Simulation summary

| crystal | symmetry | system | method | remark | result |
|---|---|---|---|---|---|
| PdAu3In2 | C2/m | - | rev-vdW-DF2 | - | electronic DOS in a window of about ±0.4 eV centered on the Fermi energy 0.320 states/eV per atom |
| La4Zn3Ga | R-3m | - | r2SCAN | - | electronic DOS in a window of about ±0.4 eV centered on the Fermi energy 0.908 states/eV per atom |
| (110) cubic ScAgZn2 surface | No. 216 | 9.0 Å film | PET-OMat-S (machine-learned potential) | - | surface energy 1.04 J/m² |
| tetragonal V3S2 | No. 139 | 2D form, 1 layer | PET-OMAD-S (machine-learned potential) | doubtful: it includes the strain energy of another functional's geometry | formation enthalpy -0.85 eV/atom |
| tetragonal CaY2SnN | No. 123 | neutral interstitial N, 30-atom cell, from the pure elements | r2SCAN | - | E_f -1.55 eV |
| PdPt2Sb2 | R-3m | - | MACE-MPA-0 (machine-learned potential) | - | frequency of the lowest Γ-point optical mode (negative values denote imaginary frequencies) 63.74 cm-1 |
| (10-10) hexagonal Ti5In surface | No. 189 | 13.1 Å film | PBEsol | - | electronic DOS in a window of about ±0.2 eV centered on the Fermi energy 1.470 states/eV per atom |
| ScAg3Zn2 | P63/mmc | - | PBEsol | without LO-TO splitting | maximum zone-center phonon frequency (no LO-TO splitting) 214 cm-1 |
| Sc2NiAl | P4/mmm | (110) surface, 11.3 Å film | r2SCAN | - | ⟨dNN⟩ 2.701 Å; slab thickness between the outermost nuclei 9.248 Å; smallest interatomic separation 2.518 Å |
| SrPtAl2 | R-3m | (11-20) surface, 4.3 Å film | MGGAC | - | electronic DOS in a window of about ±0.2 eV centered on the Fermi energy 0.560 states/eV per atom |
| hexagonal PdPtGe | No. 186 | neutral interstitial Pt, 36-atom cell | r2SCAN | - | maximum host-atom displacement Δr_max 0.451 Å |
| CoCuIn3 | P3m1 | Sn substituting for In (next to 3 Co and 3 Cu), 1 in 18 | PET-OMat-S (machine-learned potential) | - | ΔE_sub -0.06 eV |